amorphous InGaZnO4 of low density (5.53 g/cm³), Zn atom (neighbours O at 1.90 and 1.96 Å; H at 1.55 Å; nearest metal Zn at 2.98 Å; 1.55 Å from the defect) at an O vacancy holding two H (charge 0; as two H on metals; the missing O was bonded to 3 In and 1 Ga; nearest metals Ga at 1.9 Å, In at 2.3 Å, In at 2.4 Å, In at 2.8 Å and In at 3.6 Å) / HSE06 ΔSCF on r2SCAN geometries (remark: not checked against measurements; a learned potential made the glass; includes a lasting rearrangement of the glass) / Zn 2p BE shift vs. mean Zn BE of the defect-free film: 0.46 eV
the aqueous cleavage of the Si-O bond of Si(CH3)3-OSi(OH)3 (a cluster model of a silylated oxide or low-k film) by H2PO4⁻, 3 further explicit waters, etchant at 1 mol/L, direct path with no adduct / r2SCAN-D4/SMD//B3LYP-D4 (remark: this method missed its lab check) / Gibbs energy of activation at 25 °C taken as the largest increase from the reactants or any preceding minimum: 118.5 kJ/mol / log10 of the Eyring rate constant per bond (s⁻¹) at 25 °C and 1 M etchant: -8.0
amorphous Si₃N₄ surface with 4.3 NH₂ nm⁻² and 4.3 NH nm⁻², reaction [C5HF6O2]* + Ru(EtCp)2 → EtCp* + [C5HF6O2]Ru(EtCp) (Ru(EtCp)2 = bis(ethylcyclopentadienyl)ruthenium) at a full inhibitor layer of hexafluoroacetylacetone (enol) (bound by Hhfac + NH2* → C5HO2F6* + NH3; 1.7 per nm²), less one molecule per cell,, 1.16 nm² surface unit cell, gas-phase pressure of 10 Pa / transition-state theory on r2SCAN+rVV10 (remark: not checked against measurements; from a constrained structure, not a true saddle; its edge-sharing tetrahedra may be unusually reactive; one patch of a glass that a learned potential made; the slab has a lower form; with estimated vibrations) / log10 A (s⁻¹), reaction from the adsorbed state, 250 °C: 12.9 / log10(k/s⁻¹) from the adsorbed state at 250 °C: -42.9
regular Si-Si bond near the SiO₂/Si(001) interface (model 2), d = 1.9 Å into Si from interface 1, site coordinated by 2 O and 2 Si atoms / HISS (remark: one site in one model; one charge is only metastable; the same calculation in HSE06 missed its lab check) / E(+2/+1) − E_V, with E_V of Si: -0.09 eV / E(+2/0) − E_V, with E_V of Si: -0.71 eV / E(+1/0) − E_V, with E_V of Si: -1.33 eV
c-silicon, C_Si-V_Si, overall spin moment 0 μB when the defect charge is 0, 1 μB when it is -1 / DD-r2SCAN (remark: the spin is unsure; may be a broken-symmetry spin state; such barriers missed their lab check, and real ones can be far lower) / Marcus electron-capture barrier, q = 0: 0.40 eV / non-radiative hole-capture barrier by Marcus theory, starting from charge state -1: 0.58 eV
sphalerite-type GaN with Zn and Hf occupying 16.7% and 16.7% of the cation sublattice, respectively, cell and ions relaxed to zero stress, single Ga₃₂Zn₈Hf₈N₄₈ SQS cell / DFT-LDA (remark: not checked against measurements) / a-axis lattice constant: 4.538 angstrom
(0001) face of bare cobalt, ordered monolayer of the alcohol C8H18O (R-OH → RO* + ½ H2, R = octyl), molecular coverage 3.81 nm⁻², 1 per periodic cell / rev-vdW-DF2 / N_gauche in the tails: 0 per cell / average number of bonds to the surface: 3 per molecule / average distance from the adsorbate's O to the surface Co atoms it is bonded to: 2.00 angstrom
isolated slab with 8 metal-atom layers built from bulk ferroelectric Pca21 HfO₂ in the (101) orientation, polar direction c, O → 2 Cl exchanges at a density of 1 per 36 Å² per surface, face signs follow the as-cut polarization / r2SCAN+rVV10 (remark: not checked against measurements; the film left that phase as it relaxed, and what it became depends on the search) / surface excess energy per unit area, averaged over the top and bottom surfaces and referenced to the crystal and free HCl and H₂O at 0 K: 0.838 J/m² / excess energy over the bulk monoclinic (P21/c) polymorph and free HCl and H₂O molecules at 0 K: 282.6 meV per cation / E_sub per substitution of 2 Cl for one O on the pristine slab, using HCl and producing H₂O (negative when energetically favoured): -3.481 eV / vacuum level on the side the polarization points toward minus that on the opposite side: -0.01 eV